Calculated properties

Compound & Symmetry & Functional & Heat of formation [eV atom⁻¹] \\
\hline
InBO3 (indium(III) borate) & P-62c, hexagonal & r2SCAN & -2.16 \\
Ca7Ge2S6 & R-3m & r2SCAN+rVV10 & -2.11 \\